First-principles data

initially bare cubic TaN(100), after adsorbing 5.2 H per nm², 0.77 nm² cell by r2SCAN+rVV10 (remark: from a provisional projection; r2SCAN+rVV10's magnetism here may be an artefact; the slab may be too thin; the starting surface has a lower form) → ICOHP(H-Ta), mean for added H bonded to 1 Ta -4.06 eV, mean ICOBI per H–Ta bond, added H with 1 Ta neighbors 0.74